cubic Y2O3, point defect Mn_i, most stable configuration on the diffusion path by DFT-r2SCAN (remark: a rival form or path lies close; not checked against measurements) -> charge-state +2 relaxation volume, Fermi level pinned to the valence band edge 12.1 Å3, relaxation volume of the defect with charge +2, electron chemical potential at the CBM 20.8 Å3
HfO2 (Pca21), nearest-neighbor H_i–Sc_Hf pair, lowest-energy configuration for each charge state by DD-r2SCAN (remark: not checked against measurements) -> charge-state -2 relaxation volume, Fermi level pinned to the valence band edge 4.7 Å3, relaxation volume of the defect with charge -2, electron chemical potential at the CBM 1.1 Å3, change in formation energy per unit tensile biaxial strain in the (001) plane for charge state -2 with the Fermi level at the valence band maximum -31 meV/%, formation energy strain slope, uniaxial tension ∥ [100], q = -2, EF − E_VBM = 0 54 meV/%
low quartz (SiO2), nearest-neighbor Ga_Si–B_Si pair, lowest-energy configuration for each charge state by DFT-r2SCAN (remark: the pair may not be bound; not checked against measurements) -> charge-state -2 relaxation volume, Fermi level pinned to the valence band edge -5.0 Å3, relaxation volume of the defect with charge -2, electron chemical potential at the CBM -34.8 Å3, change in formation energy per unit tensile biaxial strain in the (001) plane for charge state -2 with the Fermi level at the valence band maximum 0 meV/%, lowest slope of formation energy vs. tensile strain among defect orientations, uniaxial stress along [100], charge -2, Fermi level at the valence band maximum -22 meV/%, formation energy change per unit tensile strain under [100] uniaxial stress, highest value over orientations, q = -2, EF at the valence band maximum 24 meV/%
C-type Sc2O3, point defect H_i, most stable configuration on the diffusion path by DFT-PBEsol (remark: a rival form or path lies close; not checked against measurements) -> charge-state -1 relaxation volume, Fermi level pinned to the valence band edge 3.3 Å3, relaxation volume of the defect with charge -1, electron chemical potential at the CBM 2.4 Å3